Simulation summary

Q: What does HSE06 on r2SCAN geometries give for an O atom (bonded to 2 Ga and 1 Zn at 1.84 to 1.92 Å) in InGaZnO4 (amorphous) (quenched, defect-free, sample ID 4) (remark: such values missed their lab check; a learned potential made the glass)?
A: The ¹⁷O QCC (C_Q) is 4.79 MHz.